We ran r2SCAN on a neutral zinc antisite on the aluminum site (site 2 of 4) in tetragonal Sr₂Zn₃Al₅ (P4̄m2) (30 atoms per supercell, pure elements as reference) and found that its ΔE_f is 0.05 eV.
We ran HSE06 on the neutral silicon vacancy in tetragonal Cu₂MnSiS₄ (I4̄2m) (32 atoms per supercell, pure elements as reference) (remark: doubtful: it includes the strain energy of another functional's geometry) and found that its ΔE_f is 5.97 eV.